DFT results

At the r²SCAN+rVV10 level, HCl-covered tetragonal SrTiO3(001), SrO-terminated, at 7.4 HCl per nm², starting from the bare surface (1.21 nm² surface cell) (remark: a rebuilt layer, which a real surface needn't reach) shows a number of broken back bonds per cell of 21.
At the r²SCAN+rVV10 level, O adsorbed on clean Nb(110), coverage 4.3 nm⁻² (0.92 nm² surface cell) shows a number of broken back bonds per cell of 0.
At the r²SCAN+rVV10 level, GaN(10-10) whose top Ga and N atoms carry one OH and one H respectively, after adsorbing 4.1 HF per nm² (0.99 nm² surface cell) (remark: a rebuilt layer, which a real surface needn't reach) shows a number of broken back bonds per cell of 5.
At the r²SCAN+rVV10 level, Ge(111):H, one H on each top Ge atom, after substituting Cl for 7.2 H per nm² (1.25 nm² surface cell) shows a number of broken back bonds per cell of 0.